Calculated properties

Q: What does harmonic transition-state theory on rev-vdW-DF2 give for the reaction Ru(acac)2(CO)2* → Ru(acac)2(CO)* + CO* on Ru(0001) precovered with 5.7 CO per nm² (1.59 nm² cell, acac: acetylacetonate) (remark: this method missed its lab check on clean surfaces' barriers; any barrier to entering the layer is left out; may be too fast, as any rise to the separated fragments isn't counted)?
A: The log10 of the reaction probability per collision from the gas (300 °C, if the layer doesn't block it) is 0.0.

Q: What does harmonic transition-state theory on RPBE//rev-vdW-DF2 give for the reaction Mo(CH2CHCH2)Cp(CO)2* → Mo(CH2CHCH2)(CO)2* + (Cp)* on Mo(321) precovered with 1.8 (Cp) per nm² (1.67 nm² cell) (remark: the barrier may be far too high, as the path may not begin at the reactant's lowest pose; a lower path, on which other bonds change too, may exist; only an estimate, as no saddle converged; may be too fast, as any rise to the separated fragments isn't counted)?
A: The log10 of the reaction probability per collision from the gas (300 °C, if the layer doesn't block it) is -36.2.